DFT results

According to DFT-PBEsol, Mg₄Rh₆GaP₆ [Im3̄m] has a calculated density of 6.43 g/cm^3, a formation energy with respect to competing phases of 48 meV/atom and a D(EF) of 0.32 per eV per atom.